First-principles data

Q: What does r2SCAN meta-GGA give for MnPd7Sb2 (space group I4/mmm)?
A: The reflectance (λ = 450 nm) is 57 %, the reflectance (λ = 550 nm) is 59 %, the reflectance (λ = 633 nm) is 61 % and the reflectance (λ = 650 nm) is 61 %.

Task: estimate the r2SCAN meta-GGA result for SnGaNi (space group No. 216).
Answer: reflectance (λ = 450 nm) 69 %, reflectance (λ = 550 nm) 59 %, reflectance (λ = 633 nm) 42 % and reflectance (λ = 650 nm) 40 %

Q: What does r2SCAN meta-GGA give for Ga₂Ag (space group No. 140)?
A: The reflectance (λ = 450 nm) is 80 %, the reflectance (λ = 550 nm) is 80 %, the reflectance (λ = 633 nm) is 80 % and the reflectance (λ = 650 nm) is 80 %.

Task: estimate the r2SCAN meta-GGA result for Pt₈Pd₂Ge (space group No. 12).
Answer: reflectance (λ = 450 nm) 64 %, reflectance (λ = 550 nm) 70 %, reflectance (λ = 633 nm) 71 % and reflectance (λ = 650 nm) 72 %